Computed values

| formula | system | functional | remark | result |
|---|---|---|---|---|
| CH2CHCH2(ads) → CH2CHCH(ads) + H(ads) on the Mo(110) surface | - | harmonic transition-state theory on RPBE//rev-vdW-DF2 | - | log₁₀ of the forward rate constant kf (s⁻¹) at 200 °C 8.9; log₁₀ of the forward rate constant kf (s⁻¹) at 300 °C 9.7; log₁₀ of the forward rate constant kf (s⁻¹) at 400 °C 10.4; lg(k_rev/s⁻¹) at 300 °C, site-normalised, unit coverages 5.9 |
| H2_ad → 2 H_ad on Ru(10-15) with a preadsorbed O layer of 11.8 atoms nm⁻² | 1.35 nm² cell | harmonic transition-state theory on rev-vdW-DF2 | this method missed its lab check on clean surfaces' barriers; the search may have missed a lower arrangement of the layer; no saddle, and the path may rise further | log₁₀ of the forward rate constant kf (s⁻¹) at 200 °C 11.8; log₁₀ of the forward rate constant kf (s⁻¹) at 300 °C 12.0; log₁₀ of the forward rate constant kf (s⁻¹) at 400 °C 12.1; lg(k_rev/s⁻¹) at 300 °C, site-normalised, unit coverages 13.1; log10 of the reactive sticking coefficient at 300 °C, neglecting site blocking by the layer -0.5 |
| CH3C(O)2CHC(CH2)O(ads) → CH3C(O)2CC(CH2)O(ads) + H(ads) on the Rh(211) surface | - | harmonic transition-state theory on optB88-vdW//rev-vdW-DF2 | the same calculation in rev-vdW-DF2 missed its lab check on barriers | log₁₀ of the forward rate constant kf (s⁻¹) at 200 °C 6.1; log₁₀ of the forward rate constant kf (s⁻¹) at 300 °C 7.4; log₁₀ of the forward rate constant kf (s⁻¹) at 400 °C 8.3; lg(k_rev/s⁻¹) at 300 °C, site-normalised, unit coverages 6.2 |
| PH(a) → H(a) + P(a) dissociation step on the Co(0001) facet | - | harmonic transition-state theory on rev-vdW-DF2 | this method missed its lab check on barriers; the path may rise further; only an estimate, as no saddle converged | log₁₀ of the forward rate constant kf (s⁻¹) at 200 °C 11.4; log₁₀ of the forward rate constant kf (s⁻¹) at 300 °C 11.8; log₁₀ of the forward rate constant kf (s⁻¹) at 400 °C 12.0; lg(k_rev/s⁻¹) at 300 °C, site-normalised, unit coverages 6.9 |
| amidinate ligand loss from Al(CH3CH(CH2)CH3)(Me-amd)* to give Al(CH3CH(CH2)CH3)* and Me-amd* on Al/Rh-terminated RhAl(110) | Me-amd: N,N'-dimethylacetamidinate | harmonic transition-state theory on r2SCAN+rVV10//rev-vdW-DF2 | the same calculation in rev-vdW-DF2 missed its lab check on barriers; DFT didn't follow the whole path | log₁₀ of the forward rate constant kf (s⁻¹) at 200 °C 7.2; log₁₀ of the forward rate constant kf (s⁻¹) at 300 °C 8.1; log₁₀ of the forward rate constant kf (s⁻¹) at 400 °C 8.8; lg(k_rev/s⁻¹) at 300 °C, site-normalised, unit coverages 9.9 |
| CO2(ads) → CO(ads) + O(ads) on the Ir(111) surface | - | harmonic transition-state theory on optB88-vdW//rev-vdW-DF2 | the same calculation in rev-vdW-DF2 missed its lab check on barriers | log₁₀ of the forward rate constant kf (s⁻¹) at 200 °C 5.3; log₁₀ of the forward rate constant kf (s⁻¹) at 300 °C 6.2; log₁₀ of the forward rate constant kf (s⁻¹) at 400 °C 6.8; lg(k_rev/s⁻¹) at 300 °C, site-normalised, unit coverages 1.4; log10 of the reactive sticking coefficient at 300 °C -5.8 |
| reaction Al(N(CH3)2)(MeCp)* → Al(MeCp)* + N(CH3)2* on Al/Sc-terminated Al3Sc(111) | - | harmonic transition-state theory on rev-vdW-DF2 | this method missed its lab check on barriers | log₁₀ of the forward rate constant kf (s⁻¹) at 200 °C 6.3; log₁₀ of the forward rate constant kf (s⁻¹) at 300 °C 7.6; log₁₀ of the forward rate constant kf (s⁻¹) at 400 °C 8.4; lg(k_rev/s⁻¹) at 300 °C, site-normalised, unit coverages 8.8 |
| the reaction Ta(NH)I2* → TaI2* + NH* on N-terminated ε-TaN(10-11) | - | harmonic transition-state theory on rev-vdW-DF2 | this method missed its lab check on barriers; the saddle has no imaginary mode on a rigid slab | log₁₀ of the forward rate constant kf (s⁻¹) at 200 °C 2.6; log₁₀ of the forward rate constant kf (s⁻¹) at 300 °C 4.3; log₁₀ of the forward rate constant kf (s⁻¹) at 400 °C 5.5; lg(k_rev/s⁻¹) at 300 °C, site-normalised, unit coverages 7.3 |
| reaction NH* + O* → OH* + N* on Si-terminated C49-TiSi2(021) (axes a < c < b) | - | harmonic transition-state theory on r2SCAN+rVV10//rev-vdW-DF2 | the same calculation in rev-vdW-DF2 missed its lab check on barriers; the barrier may be too low, as DFT didn't follow the whole path | lg(kf/s⁻¹) at 200 °C, site-normalised, unit coverages 2.5; lg(kf/s⁻¹) at 300 °C, site-normalised, unit coverages 4.3; lg(kf/s⁻¹) at 400 °C, site-normalised, unit coverages 5.6; lg(k_rev/s⁻¹) at 300 °C, site-normalised, unit coverages 5.6 |
| surface reaction CH2NH* → CH2N* + H* on the Al-terminated γ-TiAl(110) surface | - | harmonic transition-state theory on r2SCAN+rVV10//rev-vdW-DF2 | the same calculation in rev-vdW-DF2 missed its lab check on barriers; the slab's lower magnetic state isn't used | log₁₀ of the forward rate constant kf (s⁻¹) at 200 °C 8.9; log₁₀ of the forward rate constant kf (s⁻¹) at 300 °C 9.7; log₁₀ of the forward rate constant kf (s⁻¹) at 400 °C 10.3; lg(k_rev/s⁻¹) at 300 °C, site-normalised, unit coverages -0.8; log10 of the reactive sticking coefficient at 300 °C 0.0 |
| RuCl(CO)3* ⟶ RuCl(CO)2* + CO* dissociation on the mixed Ru/Si-terminated (110) facet of RuSi (CsCl type) | - | harmonic transition-state theory on rev-vdW-DF2 | this method missed its lab check on barriers; the saddle has no imaginary mode on a rigid slab | log₁₀ of the forward rate constant kf (s⁻¹) at 200 °C 10.6; log₁₀ of the forward rate constant kf (s⁻¹) at 300 °C 11.0; log₁₀ of the forward rate constant kf (s⁻¹) at 400 °C 11.3; lg(k_rev/s⁻¹) at 300 °C, site-normalised, unit coverages 6.7 |
| the reaction Al(CH3)3Br* → Al(CH3)3* + Br* on Al-terminated Al3Ta(110) | - | harmonic transition-state theory on r2SCAN+rVV10//rev-vdW-DF2 | the same calculation in rev-vdW-DF2 missed its lab check on barriers; only an estimate, as no saddle converged | log₁₀ of the forward rate constant kf (s⁻¹) at 200 °C 10.4; log₁₀ of the forward rate constant kf (s⁻¹) at 300 °C 11.1; log₁₀ of the forward rate constant kf (s⁻¹) at 400 °C 11.5; lg(k_rev/s⁻¹) at 300 °C, site-normalised, unit coverages 6.8 |
| reaction AlH* → Al* + H* on Al-terminated θ-CuAl2(001) | - | harmonic transition-state theory on rev-vdW-DF2 | this method missed its lab check on barriers | log₁₀ of the forward rate constant kf (s⁻¹) at 200 °C 9.1; log₁₀ of the forward rate constant kf (s⁻¹) at 300 °C 9.8; log₁₀ of the forward rate constant kf (s⁻¹) at 400 °C 10.4; lg(k_rev/s⁻¹) at 300 °C, site-normalised, unit coverages 9.8 |
| fragmentation SiHOCH3(a) → CH3O(a) + SiH(a) on (210)-oriented HfSi with silicon termination (axis convention b < c < a) | - | harmonic transition-state theory on r2SCAN+rVV10//rev-vdW-DF2 | the same calculation in rev-vdW-DF2 missed its lab check on barriers | log₁₀ of the forward rate constant kf (s⁻¹) at 200 °C 8.6; log₁₀ of the forward rate constant kf (s⁻¹) at 300 °C 9.5; log₁₀ of the forward rate constant kf (s⁻¹) at 400 °C 10.0; lg(k_rev/s⁻¹) at 300 °C, site-normalised, unit coverages 10.1 |
| reaction Mo(HN(CH3)2)(N(CH3)2)3(NH)* → Mo(N(CH3)2)3(NH)* + HN(CH3)2* on Mo/N-terminated β-Mo2N(001) | - | harmonic transition-state theory on rev-vdW-DF2 | this method missed its lab check on barriers; the barrier may be too low, as DFT didn't follow the whole path; a much lower path may exist; the saddle is mainly another motion than the bond's breaking | log₁₀ of the forward rate constant kf (s⁻¹) at 200 °C -2.9; log₁₀ of the forward rate constant kf (s⁻¹) at 300 °C 0.4; log₁₀ of the forward rate constant kf (s⁻¹) at 400 °C 2.7; lg(k_rev/s⁻¹) at 300 °C, site-normalised, unit coverages -10.6 |
| O atom transfer from adsorbed CH3O to the Si-terminated (112) surface of tetragonal WSi2, leaving CH3* | - | harmonic transition-state theory on RPBE//rev-vdW-DF2 | the surface itself rearranges | log₁₀ of the forward rate constant kf (s⁻¹) at 200 °C -7.9; log₁₀ of the forward rate constant kf (s⁻¹) at 300 °C -4.1; log₁₀ of the forward rate constant kf (s⁻¹) at 400 °C -1.4; lg(k_rev/s⁻¹) at 300 °C, site-normalised, unit coverages -11.9 |
| SiH2CH3(ads) → SiHCH3(ads) + H(ads) on the Cu(111) surface | - | harmonic transition-state theory on r2SCAN+rVV10//rev-vdW-DF2 | the same calculation in rev-vdW-DF2 missed its lab check on barriers | log₁₀ of the forward rate constant kf (s⁻¹) at 200 °C 10.6; log₁₀ of the forward rate constant kf (s⁻¹) at 300 °C 11.0; log₁₀ of the forward rate constant kf (s⁻¹) at 400 °C 11.3; lg(k_rev/s⁻¹) at 300 °C, site-normalised, unit coverages 10.8 |
| CCCH2CH(O)O(ads) → CCCHCH(O)O(ads) + H(ads) on the W(110) surface | - | harmonic transition-state theory on RPBE//rev-vdW-DF2 | - | log₁₀ of the forward rate constant kf (s⁻¹) at 200 °C 2.1; log₁₀ of the forward rate constant kf (s⁻¹) at 300 °C 4.0; log₁₀ of the forward rate constant kf (s⁻¹) at 400 °C 5.4; lg(k_rev/s⁻¹) at 300 °C, site-normalised, unit coverages 5.5 |
| reaction Al(N(CH3)2)2(EtCp)* → Al(N(CH3)2)2* + (EtCp)* on Al-terminated RuAl(100) | - | harmonic transition-state theory on RPBE//rev-vdW-DF2 | - | log₁₀ of the forward rate constant kf (s⁻¹) at 200 °C 10.3; log₁₀ of the forward rate constant kf (s⁻¹) at 300 °C 11.0; log₁₀ of the forward rate constant kf (s⁻¹) at 400 °C 11.5; lg(k_rev/s⁻¹) at 300 °C, site-normalised, unit coverages 6.7; log10 of the reactive sticking coefficient at 300 °C -2.8 |
| Al(CH2CHCH2)(CH3)* dissociation into Al(CH2CHCH2)* and CH3* on the Al/Ni-terminated NiAl(110) surface | - | harmonic transition-state theory on optB88-vdW//rev-vdW-DF2 | the same calculation in rev-vdW-DF2 missed its lab check on barriers | log₁₀ of the forward rate constant kf (s⁻¹) at 200 °C 5.4; log₁₀ of the forward rate constant kf (s⁻¹) at 300 °C 6.7; log₁₀ of the forward rate constant kf (s⁻¹) at 400 °C 7.6; lg(k_rev/s⁻¹) at 300 °C, site-normalised, unit coverages 12.1 |
| SiCl3N(CH3)2(ads) → SiCl2N(CH3)2(ads) + Cl(ads) on Si-terminated Mo3Si(110) | - | harmonic transition-state theory on rev-vdW-DF2 | this method missed its lab check on barriers; an adsorbed state has a lower form, perhaps behind a barrier | log₁₀ of the forward rate constant kf (s⁻¹) at 200 °C 6.8; log₁₀ of the forward rate constant kf (s⁻¹) at 300 °C 7.6; log₁₀ of the forward rate constant kf (s⁻¹) at 400 °C 8.1 |
| HCOOH(ads) → HCOO(ads) + H(ads) on the Ni(111) surface | - | harmonic transition-state theory on rev-vdW-DF2 | this method missed its lab check on barriers | log₁₀ of the forward rate constant kf (s⁻¹) at 200 °C 10.8; log₁₀ of the forward rate constant kf (s⁻¹) at 300 °C 11.2; log₁₀ of the forward rate constant kf (s⁻¹) at 400 °C 11.5; lg(k_rev/s⁻¹) at 300 °C, site-normalised, unit coverages 5.0; log10 of the reactive sticking coefficient at 300 °C -0.1 |